With r2SCAN, we obtain for La4SnPbGe4 [P4/m, no. 83] a cell volume per atom of 27 Å³/atom.

Calculations on the (110) surface plane of ordered Ga0.7Al0.3 [C2/m, no. 12] (film thickness 15.3 Å) with LDA (remark: doubtful: it includes the strain energy of another functional's geometry) yield a surface energy per unit area of 0.8 J/m2.